Within r2SCAN meta-GGA, Ti₃Ge (space group Pm3̄n, no. 223) is found to have an elastic shear modulus of 68.2 GPa, a Young's modulus of 174 GPa, a Poisson's ratio (μ) of 0.27, a density of 5.60 g/cc, a hydrostatic bulk modulus of 128 GPa and a universal elastic anisotropy index of 0.05.
Within r2SCAN meta-GGA, La₁₂Ir₆In (space group Im3̄, no. 204) is found to have an interband contribution to ε2 at 3 eV of 12 and an interband contribution to ε2 at 5 eV of 7.6.
Within r2SCAN meta-GGA, Zn₂SnTa₂O₈ (space group C2/c, no. 15) is found to have a V/N of 13 Å3/atom.
Within r2SCAN meta-GGA, LaMg7Cu5 (space group Imm2) is found to have an average volume of lanthanum atoms by Bader partitioning of 25.7 Å^3, an average volume of magnesium atoms by Bader partitioning of 9.0 Å^3 and an average volume of copper atoms by Bader partitioning of 29.2 Å^3.
Within r2SCAN meta-GGA, ordered Cs₁.₅Na₀.₅BeH₄ (space group P3̄m1, no. 164) is found to have an average volume of cesium atoms by Bader partitioning of 36.6 Å^3, an average volume of sodium atoms by Bader partitioning of 10.3 Å^3, an average volume of beryllium atoms by Bader partitioning of 2.2 Å^3 and an average volume of hydrogen atoms by Bader partitioning of 14.4 Å^3.
Within HSE06 hybrid DFT, K2Mo2O5(SeO3)2 (space group Pnma) is found to have a calculated energy band gap of 4.1 eV.
Within r²SCAN+U, BaCeInBr₆ (space group P3̄1c, no. 163) is found to have an average volume of barium atoms by Bader partitioning of 29.2 Å^3, an average volume of cerium atoms by Bader partitioning of 21.1 Å^3, an average volume of indium atoms by Bader partitioning of 34.0 Å^3 and an average volume of bromine atoms by Bader partitioning of 45.3 Å^3.
Al2SiO5 (space group Pm) was studied in r2SCAN meta-GGA, where its hole effective mass along the b axis equals 4.5 m_0.
CuNiGeS₄ (space group Imma, no. 74) was studied in r2SCAN meta-GGA, where its ρλ figure of merit along the worst transport axis equals 62.4 ×10⁻¹⁶ Ω m² and its charge-current spin polarization Pj equals 100 %.
Cu₆OF₁₁ (space group P1, no. 1) was studied in r²SCAN shifted to the HSE06 gap, where its static refractive index n(0) equals 2.01, its high-frequency relative permittivity equals 4.04, its n(589 nm) equals 2.59, its birefringence Δn at long wavelengths equals 0.308, its birefringence value (Δn) at λ = 589 nm equals 0.658 and its threshold energy for direct absorption of 1 per micrometer equals 2.10 eV.
Within r2SCAN meta-GGA, TiCr₂AlC₂ (space group P6₃/mmc, no. 194) is found to have an average Bader charge of Ti of 1.73 e, an average Bader charge of Cr of 0.74 e, an average Bader charge of Al of 0.11 e and an average Bader charge of C of -1.66 e.
Ta2Se3 (space group C2/m) was studied in r2SCAN meta-GGA, where its free-carrier plasma frequency equals 1.60 eV, its rms band velocity at the Fermi level equals 2.51 ×10⁵ m/s, its ρ0 × λ equals 52.6 ×10⁻¹⁶ Ω m², its minimum plasma frequency equals 1.21 eV, its highest plasma frequency ωp in any direction equals 1.78 eV and its ρλ product along the best axis equals 43.5 ×10⁻¹⁶ Ω m².